First-principles data

## orthorhombic CaO<sub>3</sub>Zr
r2SCAN+D3(BJ)-ATM results
ΔE<sub>f</sub>: -3.6 eV per atom
experiment: formation enthalpy -1766.9 kJ/mol (298 K)

## cubic CuPd<sub>2</sub>Zn [Fm-3m, cubic]
PBEsol results
ΔE<sub>f</sub>: -0.4 eV per atom

## cubic Mo<sub>3</sub>Ta [Fm-3m, cubic]
MACE-MPA-0 (machine-learned potential) results
ΔE<sub>f</sub>: -0.1 eV per atom

## Sr3NF3 [Pm-3m]
r2SCAN+D3(BJ) results
ΔE<sub>f</sub>: -3.0 eV per atom

## tetragonal Au<sub>2</sub>CaMg [P4/mmm, tetragonal]
HSE06 results
ΔE<sub>f</sub>: -0.6 eV per atom

## TaSi [P-6m2]
LDA results
ΔE<sub>f</sub>: -0.3 eV per atom

## trigonal C<sub>5</sub>Si<sub>2</sub>Ta<sub>2</sub>Zr [P3m1, trigonal]
PET-MAD-S 1.6 (machine-learned potential) results
ΔE<sub>f</sub>: -0.2 eV per atom

## orthorhombic FSSb [Pnma, orthorhombic]
LDA results
ΔE<sub>f</sub>: -1.2 eV per atom